Simulation summary

We ran r²SCAN on rhombohedral FeBa<sub>16</sub>Ge<sub>15</sub>Si<sub>16</sub> in R3 and found that its magnetic moment per atom is 0.00 μ_B/atom.
When hexagonal Lu-Mn-Sn compound LuMn<sub>6</sub>Sn<sub>6</sub> in P6/mmm is calculated with r²SCAN, the magnetic moment per atom is 0.00 μ_B/atom.
We ran r2SCAN+D4 on trigonal ordered CdSe<sub>0.5</sub>S<sub>0.5</sub> in P3m1 and found that its magnetic moment per atom is 0.00 μ_B/atom.
When Ba(BrO3)2·H2O in C2/c is calculated with r2SCAN+rVV10, the magnetic moment per atom is 0.00 μ_B/atom.
When rhombohedral ZnNiO<sub>2</sub> (zinc nickel oxide) in R-3m is calculated with r2SCAN+U, the magnetic moment per atom is 0.00 μ_B/atom.
We ran GGA-PBEsol on Sc4CoGe8 in Pmm2 and found that its magnetic moment per atom is 0.00 μ_B/atom.
When cubic Lu<sub>2</sub>Sn<sub>2</sub>O<sub>7</sub> (lutetium tin oxide) in Fd-3m is calculated with r2SCAN+rVV10, the magnetic moment per atom is 0.00 μ_B/atom.
When tetragonal Ta-Ru-Pd compound TaRuPd<sub>2</sub> in P4/mmm is calculated with r²SCAN, the magnetic moment per atom is 0.00 μ_B/atom.
We ran r2SCAN+rVV10 on Mg3SeS2 in P-3m1 and found that its magnetic moment per atom is 0.00 μ_B/atom.
When Pr2PtO4 in I4/mmm is calculated with r²SCAN (remark: 4f moments left out), the magnetic moment per atom is 0.00 μ_B/atom.
We ran r2SCAN+rVV10 on rhombohedral ScInSe<sub>2</sub> (scandium indium selenide) in R-3m and found that its magnetic moment per atom is 0.00 μ_B/atom.
When orthorhombic TaS<sub>5</sub> (tantalum sulfide) in Cmcm is calculated with r2SCAN+rVV10, the magnetic moment per atom is 0.00 μ_B/atom.
We ran r²SCAN on triclinic K<sub>2</sub>MgMoO<sub>10</sub>As<sub>2</sub> in P1 and found that its magnetic moment per atom is 0.00 μ_B/atom.
We ran r2SCAN+rVV10 on tetragonal cesium mercury tin telluride (Cs2HgSnTe4) in #121 and found that its magnetic moment per atom is 0.00 μ_B/atom.
We ran r²SCAN on orthorhombic Zr-Ti-Bi compound ZrTi<sub>2</sub>Bi in Cmcm and found that its magnetic moment per atom is 0.00 μ_B/atom.
We ran r2SCAN+rVV10 on Zn2SnSiN4 in Pmn21 and found that its magnetic moment per atom is 0.00 μ_B/atom.